B20 PdAl, Sn replacing Pd (Sn_Pd), 1/32 substitution by r2SCAN → density of states within about 0.4 eV of the Fermi level 0.156 states/eV per atom